{"compound": "lanthanum manganese ruthenium silicide La₄Mn₃RuSi₄", "space_group": "#115", "method": "r2SCAN", "mean Bader charge (La) [e]": 1.17, "mean Bader charge (Mn) [e]": 0.34, "mean Bader charge (Ru) [e]": -0.98, "mean Bader charge (Si) [e]": -1.18}
{"compound": "lithium neptunium titanium selenide Li₃NpTi₂Se₆", "space_group": "#12", "method": "r2SCAN", "mean Bader charge (Li) [e]": 0.90, "mean Bader charge (Np) [e]": 1.78, "mean Bader charge (Ti) [e]": 1.61, "mean Bader charge (Se) [e]": -1.28}
{"compound": "MnCo4Al5", "space_group": "P4/mmm", "method": "r2SCAN", "mean Bader charge (Mn) [e]": -0.78, "mean Bader charge (Co) [e]": -2.09, "mean Bader charge (Al) [e]": 1.83}
{"compound": "Ca₈AgGa₂ intermetallic", "space_group": "#12", "method": "r2SCAN", "mean Bader charge (Ca) [e]": 1.17, "mean Bader charge (Ag) [e]": -3.21, "mean Bader charge (Ga) [e]": -3.06}
{"compound": "NiPdCuAl", "space_group": "F-43m", "method": "r2SCAN", "mean Bader charge (Ni) [e]": -0.59, "mean Bader charge (Pd) [e]": -1.32, "mean Bader charge (Cu) [e]": 0.06, "mean Bader charge (Al) [e]": 1.86}
{"compound": "CmI₂Cl", "space_group": "#12", "method": "r2SCAN+rVV10", "mean Bader charge (Cm) [e]": 1.88, "mean Bader charge (I) [e]": -0.59, "mean Bader charge (Cl) [e]": -0.69}
{"compound": "manganese tungsten oxide MnWO₄", "space_group": "#119", "method": "r2SCAN+U", "mean Bader charge (Mn) [e]": 1.58, "mean Bader charge (W) [e]": 3.27, "mean Bader charge (O) [e]": -1.21}
{"compound": "C₉H₁₈Cl₂N₆OS", "space_group": "#2", "method": "r2SCAN+rVV10", "mean Bader charge (C) [e]": 0.49, "mean Bader charge (H) [e]": 0.28, "mean Bader charge (O) [e]": -1.26, "mean Bader charge (N) [e]": -1.16, "mean Bader charge (S) [e]": 0.23, "mean Bader charge (Cl) [e]": -0.77}
{"compound": "Mg2MnPd4Sb", "space_group": "R-3m", "method": "r2SCAN", "mean Bader charge (Mg) [e]": 1.61, "mean Bader charge (Mn) [e]": 0.77, "mean Bader charge (Pd) [e]": -1.01, "mean Bader charge (Sb) [e]": 0.04}
{"compound": "scandium hafnium tin carbide ScHfSnC", "space_group": "#186", "method": "r2SCAN", "mean Bader charge (Sc) [e]": 1.59, "mean Bader charge (Hf) [e]": 1.70, "mean Bader charge (Sn) [e]": -1.03, "mean Bader charge (C) [e]": -2.27}
{"compound": "Ba4Ag3Zn", "space_group": "Pmm2", "method": "r2SCAN", "mean Bader charge (Ba) [e]": 1.07, "mean Bader charge (Ag) [e]": -1.12, "mean Bader charge (Zn) [e]": -0.92}
{"compound": "strontium nickel rhodium oxide SrNi₃Rh₄O₁₂", "space_group": "#204", "method": "r2SCAN+U", "mean Bader charge (Sr) [e]": 1.62, "mean Bader charge (Ni) [e]": 1.40, "mean Bader charge (Rh) [e]": 1.58, "mean Bader charge (O) [e]": -1.01}
{"compound": "lanthanum iridium boride LaIr₄B₄", "space_group": "#86", "method": "r2SCAN", "mean Bader charge (La) [e]": 1.70, "mean Bader charge (Ir) [e]": -0.57, "mean Bader charge (B) [e]": 0.14}
{"compound": "strontium titanium molybdenum oxide Sr₃TiMoO₇", "space_group": "#44", "method": "r2SCAN+U", "mean Bader charge (Sr) [e]": 1.61, "mean Bader charge (Ti) [e]": 2.36, "mean Bader charge (Mo) [e]": 2.32, "mean Bader charge (O) [e]": -1.36}
{"compound": "Ta₆MnAl intermetallic", "space_group": "#200", "method": "r2SCAN", "mean Bader charge (Ta) [e]": 0.07, "mean Bader charge (Mn) [e]": -0.50, "mean Bader charge (Al) [e]": 0.05}
{"compound": "W₃BC", "space_group": "#63", "method": "r2SCAN", "mean Bader charge (W) [e]": 0.93, "mean Bader charge (B) [e]": -1.08, "mean Bader charge (C) [e]": -1.72}
{"compound": "HfTa5", "space_group": "Cmmm", "method": "r2SCAN", "mean Bader charge (Hf) [e]": 0.93, "mean Bader charge (Ta) [e]": -0.19}
{"compound": "Y3MgRuIr2Zn2", "space_group": "Amm2", "method": "r2SCAN", "mean Bader charge (Y) [e]": 1.66, "mean Bader charge (Mg) [e]": 1.47, "mean Bader charge (Ru) [e]": -1.78, "mean Bader charge (Ir) [e]": -2.19, "mean Bader charge (Zn) [e]": -0.14}
{"compound": "ZrIr2", "space_group": "Fd-3m", "method": "r2SCAN", "mean Bader charge (Zr) [e]": 1.73, "mean Bader charge (Ir) [e]": -0.87}
{"compound": "manganese iron boride Mn₂FeB₂", "space_group": "#127", "method": "r2SCAN", "mean Bader charge (Mn) [e]": 0.70, "mean Bader charge (Fe) [e]": 0.18, "mean Bader charge (B) [e]": -0.79}
{"compound": "calcium palladium silicide CaPdSi", "space_group": "#44", "method": "r2SCAN", "mean Bader charge (Ca) [e]": 1.37, "mean Bader charge (Pd) [e]": -1.01, "mean Bader charge (Si) [e]": -0.37}
{"compound": "La₅Sn₂NTe", "space_group": "#123", "method": "r2SCAN+rVV10", "mean Bader charge (La) [e]": 1.42, "mean Bader charge (Sn) [e]": -1.90, "mean Bader charge (N) [e]": -1.81, "mean Bader charge (Te) [e]": -1.50}
{"compound": "Hf₂Ni₂Ga intermetallic", "space_group": "#65", "method": "r2SCAN", "mean Bader charge (Hf) [e]": 1.49, "mean Bader charge (Ni) [e]": -1.17, "mean Bader charge (Ga) [e]": -0.65}
{"compound": "silver titanium selenide Ag₈TiSe₆", "space_group": "#31", "method": "r2SCAN", "mean Bader charge (Ag) [e]": 0.31, "mean Bader charge (Ti) [e]": 1.67, "mean Bader charge (Se) [e]": -0.69}
{"compound": "Ba₂AuIn₃Al₄ intermetallic", "space_group": "#115", "method": "r2SCAN", "mean Bader charge (Ba) [e]": 1.22, "mean Bader charge (Au) [e]": -1.68, "mean Bader charge (In) [e]": -1.00, "mean Bader charge (Al) [e]": 0.56}
{"compound": "YbMgGa4", "space_group": "P-6m2", "method": "r2SCAN", "mean Bader charge (Yb) [e]": 1.29, "mean Bader charge (Mg) [e]": 1.57, "mean Bader charge (Ga) [e]": -0.72}
{"compound": "Bi₃Te₄O₁₀Cl₅", "space_group": "#12", "method": "r2SCAN+rVV10", "mean Bader charge (Bi) [e]": 2.02, "mean Bader charge (Te) [e]": 2.41, "mean Bader charge (Cl) [e]": -0.69, "mean Bader charge (O) [e]": -1.22}
{"compound": "NaB15", "space_group": "I212121", "method": "r2SCAN", "mean Bader charge (Na) [e]": 0.85, "mean Bader charge (B) [e]": -0.06}
{"compound": "Ba2CrH7", "space_group": "C2/c", "method": "r2SCAN", "mean Bader charge (Ba) [e]": 1.49, "mean Bader charge (Cr) [e]": 1.24, "mean Bader charge (H) [e]": -0.60}
{"compound": "NbMoCo₆ intermetallic", "space_group": "#25", "method": "r2SCAN", "mean Bader charge (Nb) [e]": 1.13, "mean Bader charge (Mo) [e]": 0.55, "mean Bader charge (Co) [e]": -0.28}
{"compound": "silver lead chloride AgPb₂Cl₆", "space_group": "#136", "method": "r2SCAN+rVV10", "mean Bader charge (Ag) [e]": 0.79, "mean Bader charge (Pb) [e]": 1.37, "mean Bader charge (Cl) [e]": -0.59}
{"compound": "La2Mg2Co", "space_group": "P4/mmm", "method": "r2SCAN", "mean Bader charge (La) [e]": 0.89, "mean Bader charge (Mg) [e]": 0.25, "mean Bader charge (Co) [e]": -2.28}